With r2SCAN meta-GGA, we obtain for AuCd3 [Pm-3m] a ρ(300 K) for 8 nm × 8 nm wire from r2SCAN of 19.0 μΩ cm.
With r2SCAN meta-GGA, we obtain for Ca2Zn2I [P63/mmc] a ρ(300 K) for 8 nm × 8 nm wire from r2SCAN of 33.5 μΩ cm.